Calculated properties

Compound, System, Theory, Remark, "Adsorption energy for molecular (undissociated) adsorption, negative if favorable [eV]"
Cu(111) (clean surface), "trihydrido(trimethylamine)aluminium adsorbed on a full inhibitor layer of aniline (bound by aniline → C6H6N* + ½ H2; 5.4 per nm²), surface cell area 1.48 nm²", rev-vdW-DF2//r2SCAN+rVV10, not checked against measurements, -0.31
bare C54-TiSi2(001), "HfCl4 adsorbed on a full inhibitor layer of pyridine (bound by pyridine → C5H4N* + H*; 3.8 per nm²), less one molecule per cell,, 1.57 nm² cell", r2SCAN+rVV10, not checked against measurements; includes a rearrangement of the surface; the slab has a lower form, -2.08